| Compound | Symmetry | Method | Remark | E_mix (ref. BaSi2 and SrSi2, both Pnma) [meV per atom] |
|---|---|---|---|---|
| ordered Ba0.375Sr0.625Si2 | Pm, monoclinic | vdW-DF3-opt1 | doubtful: it includes the strain energy of another functional's geometry | 29.16 |